First-principles data

[PET-MAD-S 1.6 (machine-learned potential)] Ru4Pt3 (space group No. 139): heat of formation = 0.0 eV/atom
[GGA-PBEsol] K2PdCdHgCl8 (space group No. 8): V/N = 25 Å³/atom
[vdW-DF3-opt1] MoPt2 (space group No. 71), (100) facet, 5.5 Å thick film (remark: doubtful: it includes the strain energy of another functional's geometry): E_surf = 2.5 J/m^2
[r²SCAN] SrCaTi2O6 (space group Pmc21): a-axis length = 7.713 Å, b-axis length = 5.473 Å, c lattice constant = 5.498 Å